Simulation summary

nickel gallium phosphide (Ni₅GaP) (#123), -0.8% biaxial strain in the (100) plane | PET-OMat-S (machine-learned potential) | cell volume per atom 11.5 Å^3/atom
AsIn₃Sb₂ (#164), P3m1 order with 33% unlike pairs | PBEsol (remark: doubtful: a label or description may not fit the structure that was computed) | cell volume per atom 25.8 Å^3/atom
intermetallic MnNi₂Ga₃ (#123), on the lattice of MnNi2Al3 | PBEsol | elastic modulus C33 189.2 GPa | elastic modulus C44 106.0 GPa | largest on-site spin moment 2.190 μB | polycrystalline Poisson's ratio ν (Hill average) 0.349 | longitudinal sound velocity vl (polycrystalline) 5.297 km s⁻¹ | transverse acoustic velocity vT in polycrystalline form 2.549 km s⁻¹
intermetallic NbCu₂ (#227) | HSE06 | calculated bandgap 0.00 eV